{"compound": "NiAuSn6", "space_group": "C2/m", "system": "(110) surface, 9.9-Å-thick slab", "method": "r2SCAN", "electron work function [eV]": 4.3}
{"compound": "Ba3Ga2Ge2", "space_group": "Immm", "system": "(010) surface, 7.5-Å-thick slab", "method": "PBEsol", "electron work function [eV]": 3.2}
{"compound": "NbCo2Te3", "space_group": "P21/m", "system": "isolated sheet, 2 layers thick", "method": "rVV10", "electron work function [eV]": 4.6}
{"compound": "TaCrGe", "system": "thin film exposing the (10-10) face, around 12 Å in thickness, indices relative to the ordered structure's axes, outermost Ta exchanged for W", "method": "HISS", "remark": "doubtful", "electron work function [eV]": 4.6}
{"compound": "YbCdSn", "space_group": "P-62m", "system": "(10-10) surface, 12.9 Å film", "method": "r2SCAN", "electron work function [eV]": 3.5}
{"compound": "ZrAuGa", "space_group": "F-43m", "system": "(110) surface, 8.8-Å-thick slab", "method": "PBEsol", "electron work function [eV]": 3.9}
{"compound": "ZrAg4", "system": "thin film exposing the (110) face, approximately 14 Å thick, {210} in cubic notation, with copper replacing the outermost silver", "method": "PBEsol", "electron work function [eV]": 4.8}
{"compound": "CoPt2Pd", "space_group": "P4/mmm", "system": "(110) surface, 5.7-Å-thick slab", "method": "r2SCAN", "electron work function [eV]": 5.2}
{"compound": "CsVSe3", "space_group": "C2221", "system": "(110) surface, 12.9-Å-thick slab", "method": "r2SCAN", "electron work function [eV]": 3.9}
{"compound": "SiTe", "space_group": "R-3m", "system": "isolated sheet, 1 ML", "method": "LDA", "remark": "doubtful", "electron work function [eV]": 4.0}
{"compound": "Pt5In", "system": "thin film exposing the (010) face, ≈12 Å thick, Pt → Cu substitution at the outermost Pt sites", "method": "HSE06", "remark": "doubtful", "electron work function [eV]": 3.9}
{"compound": "RuAl2", "space_group": "Fddd", "system": "(001) surface, 11.0-Å-thick slab", "method": "LDA", "electron work function [eV]": 4.5}
{"compound": "half-Heusler MgCuSb", "space_group": "F-43m", "system": "(110) surface, 4.4-Å-thick slab", "method": "PBEsol", "electron work function [eV]": 3.8}
{"compound": "VAl5", "space_group": "P6322", "system": "(10-10) surface, 8.4-Å-thick slab", "method": "r2SCAN", "electron work function [eV]": 4.0}
{"compound": "HfFeNiSi2", "space_group": "I-4m2", "system": "(100) surface, 7.4-Å-thick slab", "method": "PBEsol", "electron work function [eV]": 4.6}
{"compound": "Mg3Si2", "space_group": "P43212", "system": "(100) surface, 10.4-Å-thick slab", "method": "MS-PBEl", "electron work function [eV]": 3.4}
{"compound": "Hf4AuC2P", "space_group": "P-6m2", "system": "(11-20) surface, 8.3 Å film", "method": "optPBE-vdW", "electron work function [eV]": 4.0}
{"compound": "Mn2Ge", "system": "thin film exposing the (10-10) face, ≈14 Å thick, Mn → Ni substitution at the outermost Mn sites", "method": "r2SCAN", "remark": "doubtful", "electron work function [eV]": 4.9}
{"compound": "SrVCoP2", "space_group": "I-4m2", "system": "(100) surface, 3.8-Å-thick slab", "method": "PBEsol+SOC", "electron work function [eV]": 4.2}
{"compound": "Ni2Se3", "space_group": "R-3c", "system": "(10-11) surface, 10.0 Å film", "method": "OFR2", "electron work function [eV]": 5.2}
{"compound": "Cr2CoC", "space_group": "Pnma", "system": "(100) surface, 7.7-Å-thick slab", "method": "PBEsol", "electron work function [eV]": 4.8}
{"compound": "VMo4", "space_group": "C2/m", "system": "(100) surface, 6.3 Å film", "method": "HSE06", "electron work function [eV]": 4.0}
{"compound": "B1 GaN", "system": "(110) surface, 13.4-Å-thick slab", "method": "PBEsol", "electron work function [eV]": 4.7, "lab value": "GaN (P63mc): work function = 4.1 eV"}
{"compound": "Hf2CoAu", "space_group": "P21/m", "system": "(010) surface, 4.2-Å-thick slab", "method": "PBEsol", "electron work function [eV]": 4.2}